Simulation summary

* AgSb2Zr6 (P-62m): r2SCAN meta-GGA unscreened free-electron (Drude) plasma energy 2.94 eV, minimum unscreened plasma energy over polarizations 1.75 eV, ħω of the lowest plasmon 16.17 eV, fraction of incident sunlight absorbed by an opaque specimen 45 %, visible light transmittance of a 10 nm film 23 %, width of the hyperbolic frequency range 0.00 eV
* Ag3TeF7 (Cmc21): r2SCAN meta-GGA enthalpy of formation -1.61 eV/atom
* Cs3GaSe3 (P21/c): r2SCAN+rVV10 VBM-referenced center of mass of the occupied Se 4p partial DOS -1.01 eV
* Al4Ga3SiSr2 (P-4m2): r2SCAN meta-GGA mean interband ε″ (800–2500 nm) 19
* Hf2P3Y (Immm): r2SCAN meta-GGA ρλ along the worst axis 16.7 ×10⁻¹⁶ Ω m²
* AgAuZn2 (Cm): r2SCAN meta-GGA enthalpy of formation -0.13 eV/atom
* Br6FeZr (C2/c): r2SCAN+U+rVV10 enthalpy of formation -1.31 eV/atom
* K4P2S8Zn (P-1): r2SCAN+rVV10 shifted to the HSE06 gap direct absorption edge (α = 1 μm⁻¹) 3.67 eV, theoretical absorption edge offset above Eg 0.14 eV, direct absorption edge (α = 10 μm⁻¹) 4.67 eV, linear absorption coefficient (direct transitions, 589 nm) 0.00 per μm, ideal solar conversion efficiency of a 0.5 micron thick PV cell without phonon-assisted absorption 0.6 %
* NiP2Ta (Pnma): r2SCAN meta-GGA elastic modulus c11 298 GPa, elastic modulus c12 125 GPa, elastic modulus c13 129 GPa, elastic modulus c22 378 GPa, elastic modulus c23 135 GPa, elastic modulus c33 305 GPa
* Cl8KRb2U (P2/m): HSE06 hybrid DFT theoretical energy band gap 2.08 eV
* Ca2Ge4PdPt (Amm2): r2SCAN meta-GGA unscreened free-electron (Drude) plasma energy 4.61 eV, minimum unscreened plasma energy over polarizations 4.34 eV, ħω of the lowest plasmon 13.09 eV, fraction of incident sunlight absorbed by an opaque specimen 46 %, visible light transmittance of a 10 nm film 31 %, width of the hyperbolic frequency range 0.00 eV
* B2CaNRh2 (I4/mmm): r2SCAN meta-GGA density of electronic states at εF 0.25 per eV per atom
* MgO6Os2 (P42/mnm): r2SCAN meta-GGA mean atomic volume 10.8 A^3/atom
* MgO48P12V8 (P1): r2SCAN+U electron DOS effective mass 8.3 m_e, conduction-band effective DOS at 300 K 6e+20 per cm³, energy offset of the next same-spin conduction band 0.00 eV, E_CBM(opposite spin) − E_CBM 0.14 eV, effective mass (holes) 22 m_e, m*_DOS,h 5.8 m_e
* AsBa2Rh (Amm2): r2SCAN+rVV10 ρλ along the worst axis 212 ×10⁻¹⁶ Ω m²
* C6H9GdO9 (P21): r2SCAN+rVV10 bulk-to-shear modulus ratio 1.58, longitudinal sound velocity vL 4.08 km s⁻¹, shear-wave speed cs 2.39 km s⁻¹, Debye-averaged speed of sound 2.65 km s⁻¹, T_Debye 374 K, κL,min 1.1 W/mK
* BaGaIrO6 (P312): r2SCAN meta-GGA bulk-to-shear modulus ratio 2.73, longitudinal sound velocity vL 4.49 km s⁻¹, shear-wave speed cs 2.23 km s⁻¹, Debye-averaged speed of sound 2.50 km s⁻¹, T_Debye 303 K, κL,min 0.83 W/mK
* AuGe2In6 (P-62m): r2SCAN meta-GGA density of states at the Fermi level with spin-orbit coupling 0.38 per eV per atom
* AgF4Fr2 (Cmce): r2SCAN meta-GGA shortest Ag–F bond length 2.11 Å, shortest Fr–F bond length 3.09 Å
* Li3Sb11S18 (P1): r2SCAN+rVV10 mean atomic volume 23.9 A^3/atom
* LaSe3TlZn (Cmcm): r2SCAN+rVV10 shortest Zn–Se bond length 2.43 Å, shortest La–Se bond length 2.99 Å, shortest Tl–Se bond length 3.35 Å
* NbNi4P4Ti4 (I4/m): r2SCAN meta-GGA average QTAIM atomic volume of Ti 9.9 Å^3, average QTAIM atomic volume of Nb 16.4 Å^3, average QTAIM atomic volume of Ni 11.2 Å^3, average QTAIM atomic volume of P 16.6 Å^3
* La3Pt4Zn4 (Immm): r2SCAN meta-GGA modulus of rigidity 24.9 GPa, Young's modulus 69.1 GPa, Poisson's ratio ν 0.39, volumetric mass density 10.8 g/cc, hydrostatic bulk modulus 101 GPa, universal anisotropy index A^U 2.1
* CrN4Sr3 (Pbca): r2SCAN meta-GGA elastic modulus c44 20.4 GPa, elastic modulus c55 46.4 GPa, elastic modulus c66 35.2 GPa